DFT results

When the Si-Hf pair (SiN–HfSi) in beta-silicon nitride (charge +3, Cs symmetry, local vibrational mode: the highest of 3 found about its light atoms, mainly a stretch of N-Si) is calculated with DFT-r2SCAN (remark: further local modes may be missing; may lie within the host's longitudinal optical band), the harmonic vibrational frequency is 1149 1/cm and the harmonic frequency with the defect's ²⁸Si replaced by ³⁰Si is 1144 1/cm. We ran rev-vdW-DF2 on the band of the bend of OH bonded to Si (mixed with the Si-O stretch of OH bonded to Si; the 2nd highest in wavenumber of 3 such; 4 modes per cell) at the reacting site after the step Hf-O-H* + ZrCl4 → Hf-O-ZrCl3* + HCl (earlier: HfCl4 binds at O-H and loses Cl as HCl, then H2O replaces the grafted group's Cl with OH, releasing HCl (three times)) on hydroxylated (101) face of α-cristobalite SiO2 with 4.9 OH nm⁻² present as single silanols (simulation cell of 1.6 nm²) (remark: such values missed their lab check in r2SCAN+rVV10; the product may have lower forms) and found that its ω_harm (intensity-weighted mean) is 918 1/cm. We ran DFT-PBEsol on the band of the O-H stretch of weakly hydrogen-bonded OH bonded to two Al (mixed with the O-H stretch of hydrogen-bonded OH bonded to two Al; one mode per cell) at the reacting site before the step O-H* + O-MoF5* → (O)2MoF4* + HF (earlier: MoF6 binds at O-H and loses F as HF) on surface-hydroxylated α-Al2O3(0001) with bridge-bonded OH at an areal density of 15.3 nm⁻² (simulation cell of 1.4 nm²) (remark: such values missed their lab check in r2SCAN+rVV10) and found that its harmonic frequency is 3678 1/cm. When gaseous PI2⁺ (singlet, cation of: phosphorus diiodide) is calculated with ωB97X-D3(BJ), the harmonic vibrational wavenumber (mode 1 of 3, in increasing order) is 112 1/cm, the harmonic vibrational wavenumber (mode 2 of 3, in increasing order) is 419 1/cm and the harmonic vibrational wavenumber (mode 3 of 3, in increasing order) is 465 1/cm.